Calculated properties

Crystal, Case, Functional, Remark, Result
vacant O site near the junction of HfO2 with the (001) surface of Si, "interface 1: HfO2/top Si(001) face, depth into amorphous HfO2: 5.3 Å, site coordination: 3 Hf", HSE06, one site in one model; this method missed its lab check, isotropic Hf-177 hyperfine coupling of the atom with the most spin (charge state +1) 74.3 MHz
O vacancy near the interface of m-HfO2(001) on a-SiO2, "0.6 Å deep in the a-SiO2 layer measured from interface 1, bonded to 1 Hf and 1 Si", HSE06, one site in one model; this method missed its lab check, isotropic Hf-177 hyperfine coupling of the atom with the most spin (charge state +1) -24.9 MHz
oxygen-vacancy–hydrogen complex near the interface of an amorphous HfO2 film on amorphous InGaZnO4, 1.1 angstroms inside the HfO2 (amorphous) from interface 1, HSE06, one site in one model; the passivant doesn't stay bonded at the defect; its depth differs with its charge; this method missed its lab check, isotropic Hf-177 hyperfine coupling of the atom with the most spin (charge state +2) 192.8 MHz
near-interface V_O in a Hf0.5Zr0.5O2/SiO2/Si(001) heterostructure, "0.1 Å into the amorphous SiO2 from interface 3, the second interface of SiO2 with Hf0.5Zr0.5O2, at a site bonded to 2 Hf + 1 Zr", HSE06, one site in one model; this method missed its lab check, isotropic Hf-177 hyperfine coupling of the atom with the most spin (charge state +1) 470.0 MHz